First-principles data

We ran r2SCAN on the (10$\bar{1}$4) face of Y$_{2}$SiTe [R$\bar{3}$m, No. 166] and found that its electron work function is 3.94 eV.

When the (001) surface of Ca5Ag2Bi [I4/mcm] is calculated with r2SCAN, the electron work function is 3.46 eV.

We ran r2SCAN on the (11-22) surface of LuBeGe [P-6m2] and found that its electron work function is 3.91 eV.

When the (010) face of Mg$_{2}$Co$_{5}$B$_{4}$ [Fmmm, No. 69] is calculated with r2SCAN, the electron work function is 3.84 eV.

When the (011) surface of Hf3InN [Cmcm] is calculated with r2SCAN, the electron work function is 3.77 eV.

We ran PBEsol on the (331) surface of LiRuIn2 [Fm-3m] and found that its electron work function is 4.05 eV.

We ran r2SCAN on the (110) surface of BaIn2Al2 [I4/mmm] and found that its electron work function is 3.51 eV.

We ran r2SCAN+rVV10 on the (20-21) surface of Sc3Tc [P63/mmc] and found that its electron work function is 3.37 eV.

When the (001) face of CoBe$_{2}$ [Cmcm, No. 63] (no spin) is calculated with r2SCAN, the electron work function is 5.10 eV.

We ran r2SCAN on the (30$\bar{1}$) face of La$_{5}$Au$_{2}$ [C2/c, No. 15] and found that its electron work function is 2.82 eV.

When the (112) face of Ba$_{4}$Sn$_{2}$Bi$_{5}$ [P2/m, No. 10] is calculated with r2SCAN+rVV10, the electron work function is 3.45 eV.

We ran r2SCAN on the (111) surface of Ca2Pd2In [C2/c] and found that its electron work function is 2.74 eV.

We ran r2SCAN on the (201) surface of La4C5Cl2 [C2/m] and found that its electron work function is 2.62 eV.

When the (101) face of Hf$_{2}$CuGe$_{4}$ [Cmcm, No. 63] is calculated with r2SCAN, the electron work function is 4.29 eV.

When the (100) face of sigma-Ta$_{2}$Al [P4$_{2}$/mnm, No. 136] is calculated with r2SCAN, the electron work function is 4.49 eV.

We ran r2SCAN on the (301) face of Fe$_{8}$Al [I4/mmm, No. 139] and found that its electron work function is 4.78 eV.